Computed values

When trigonal Y11VB18O3 (P3m1) is calculated with r2SCAN, the modulus of elasticity in shear is 151 GPa and the Young's modulus is 350 GPa.
When GeV2O4 (Fd-3m) is calculated with r²SCAN+U, the modulus of elasticity in shear is 84 GPa and the Young's modulus is 219 GPa.
We ran r2SCAN on rhombohedral Ca3RuO6 (R-3) and found that its modulus of elasticity in shear is 45 GPa and its Young's modulus is 119 GPa.
We ran r2SCAN on rhombohedral Zr5Al2C3 (R-3m) and found that its modulus of elasticity in shear is 107 GPa and its Young's modulus is 256 GPa.
When monoclinic FeCo4Ge (C2/m) is calculated with r2SCAN, the modulus of elasticity in shear is 89 GPa and the Young's modulus is 230 GPa.
When CuBe2GaS4 (I-4) is calculated with r2SCAN, the modulus of elasticity in shear is 53 GPa and the Young's modulus is 134 GPa.
We ran r2SCAN on monoclinic MnAl2 (C2/c) and found that its modulus of elasticity in shear is 67 GPa and its Young's modulus is 163 GPa.
We ran r2SCAN on FeNiSi4 (P4/mmm) and found that its modulus of elasticity in shear is 71.9 GPa and its Young's modulus is 191 GPa.
We ran r²SCAN+rVV10 on tetragonal Ca2PbTe3 (I4/mmm) and found that its modulus of elasticity in shear is 26 GPa and its Young's modulus is 65 GPa.
We ran r2SCAN on tetragonal LuCo2Zn4 (I4/mmm) and found that its modulus of elasticity in shear is 63 GPa and its Young's modulus is 161 GPa.
We ran r2SCAN on tetragonal MgNi15Ge4 (P4/mmm) and found that its modulus of elasticity in shear is 95 GPa and its Young's modulus is 246 GPa.
We ran r²SCAN+rVV10 on monoclinic CsCe(BO3)(CO3) (Cc) and found that its modulus of elasticity in shear is 20.9 GPa and its Young's modulus is 55.1 GPa.
When tetragonal Mg2AsBr (I-42d) is calculated with r2SCAN, the modulus of elasticity in shear is 10 GPa and the Young's modulus is 27 GPa.
We ran r2SCAN on rhombohedral FeIr2Cu (R-3m) and found that its modulus of elasticity in shear is 116 GPa and its Young's modulus is 302 GPa.
When monoclinic Fe2P3O10Cl (Pc) is calculated with r2SCAN, the modulus of elasticity in shear is 21 GPa and the Young's modulus is 53 GPa.
We ran r2SCAN on trigonal SrFeCuAs2 (P3m1) and found that its modulus of elasticity in shear is 36 GPa and its Young's modulus is 91 GPa.
We ran r²SCAN+rVV10 on orthorhombic MnScCrTe4 (Imma) and found that its modulus of elasticity in shear is 18 GPa and its Young's modulus is 49 GPa.
We ran r2SCAN on trigonal barium digermanide (BaGe2) (P-3m1) and found that its modulus of elasticity in shear is 31 GPa and its Young's modulus is 77 GPa.
When monoclinic AgSbTe (P21/c) is calculated with r²SCAN+rVV10, the modulus of elasticity in shear is 18 GPa and the Young's modulus is 47 GPa.
When orthorhombic LuFeSi2 (Cmcm) is calculated with r2SCAN, the modulus of elasticity in shear is 65 GPa and the Young's modulus is 167 GPa.
We ran r²SCAN+U on LiMnMoO4F (Cc) and found that its modulus of elasticity in shear is 25 GPa and its Young's modulus is 67 GPa.
When cubic Hf6Ti20FeC27 (Fm-3m) is calculated with r2SCAN, the modulus of elasticity in shear is 191 GPa and the Young's modulus is 459 GPa.
When Ga6AlAs7 (I-4m2) is calculated with r2SCAN, the modulus of elasticity in shear is 47 GPa and the Young's modulus is 117 GPa.
When triclinic Mn2IrPd3Zn3 (P-1) is calculated with r2SCAN, the modulus of elasticity in shear is 64 GPa and the Young's modulus is 169 GPa.